First-principles data

We ran PBE on the (111) face of platinum (space group #225) (slab thickness = 20.6 Å) and found that its calculated band gap is 0.00 eV. As measured, bulk Pt (Fm-3m) has a band gap of 0 eV (a metal, no gap). We ran r2SCAN on N substituting for C in a sheet of Nb2CS2 (25% N) and found that its work function is 5.75 eV. We ran PBE on Sn2SiGe3 (space group #156) and found that its bulk modulus is 53 GPa. When a neutral Se vacancy in Cd2SeTe (space group P-4m2) (32-atom cell, from the pure elements) is calculated with LDA (remark: doubtful: it includes the strain energy of another functional's geometry), the defect formation energy is 2.90 eV. When the (001) face of Cu2Pt (space group #139) (slab thickness = 9.8 Å) is calculated with MEAM (force field), the surface energy is 1.18 J/m². When the neutral Si vacancy in ordered Ge0.75Si0.25O2 (space group #10) (48 atoms per supercell, pure elements as reference) is calculated with PBE, the defect formation energy is 13.32 eV. We ran r2SCAN+D4 on the neutral O vacancy (site 1 of 3) in barium indium oxide (space group #46) (36 atoms per supercell, pure elements as reference) (remark: doubtful: it includes the strain energy of another functional's geometry) and found that its defect formation energy is 3.68 eV. We ran PBEsol on bcc Fe (space group Im-3m) and found that its net moment is 2.21 μB per atom. When it is measured, the saturation moment per atom is 2.2 μB (bulk). When the (110) surface of SnGeSe2 (space group Cmc21) (12.5 Å film) is calculated with HSE06@PBE, the electron affinity is 3.45 eV. We ran r2SCAN+rVV10 on the neutral Si vacancy (site 2 of 2) in ordered Ge0.5Si2.5N4 (space group #82) (28 atoms per supercell, pure elements as reference) (remark: doubtful: it includes the strain energy of another functional's geometry) and found that its defect formation energy is 10.36 eV. We ran PBE0@PBE on a neutral Se vacancy (site 3 of 5) in Sb8Se5S7 (space group Pm) (40-atom cell) and found that its calculated widest gap near the Fermi level is 2.027 eV and its calculated gap between filled and empty levels is 2.027 eV. We ran LDA on Br substituting for Cl in a sheet of CdCl2 (1 in 24) and found that its electron affinity is 4.07 eV.